Calculations on Cu2(PO4)F (C2/c) (T = 300 K) with r²SCAN yield a frequency below which heat is carried (50%) of 118 cm-1.